Compound	System	Method	Remark	Result
Ru(0001), with a quarter layer of O in hcp hollows (2×2)	C atom (in C5H5; bonded to H and 2 C, and to Ru of the surface; C-C 1.42 to 1.46 Å, C-surface Ru 2.40 Å; one of 2 alike) of the adsorbed product of the step RuCp2 → Ru(C5H5)* + C5H5*, coverage 0.99 per nm²	PBEsol ΔSCF on r²SCAN+rVV10 geometries	not checked against measurements; the product may have lower forms	C 1s XPS chemical shift vs. C bonded to H, 2 C and Ru in RuCp2 vapor with the work function of the adsorbate-free surface added -0.50 eV
α-cristobalite SiO2(101) with 4.9 single silanols per nm²	C atom (in a molecule with no bond to the surface; bonded to 2 H, N and C; one of 4 alike) of intact adsorbed SiH2(NEt2)2, coverage 0.61 per nm²	PBEsol ΔSCF on r²SCAN+rVV10 geometries	not checked against measurements	core-level C 1s binding-energy shift (relative to C bonded to 2 H, N and C in gaseous SiH2(NEt2)2) 0.43 eV
amorphous HfO2 with 6.7 OH groups/nm²	C atom (bonded to 2 O and C, and to O of the surface) of intact adsorbed CF3COOH, coverage 0.84 per nm²	r²SCAN ΔSCF on r²SCAN+rVV10 geometries	not checked against measurements; one small patch, and a learned potential made the glass; at best metastable, as a reacted form is lower; a bond of the surface opens	C 1s core-electron binding energy shift (ΔCEBE) relative to C bound to 2 O and C in an isolated CF3COOH molecule -2.38 eV; initial-state C 1s binding energy shift with respect to C bound to 2 O and another C in gaseous CF3COOH -0.43 eV; relaxation contribution to the C 1s chemical shift, referenced to carbon bonded to 2 O and one C in the free CF3COOH molecule -1.95 eV
clean (0001)-oriented α-Al2O3 surface	C atom (bonded to 3 H and N; one of 4 alike) of intact adsorbed SiMe2(NMe2)2, coverage 0.73 per nm²	HSE06 ΔSCF on r²SCAN+rVV10 geometries	not checked against measurements; at best metastable, as a reacted form is lower	C 1s XPS chemical shift vs. C bonded to 3 H and one N in gas-phase BDMADMS 0.42 eV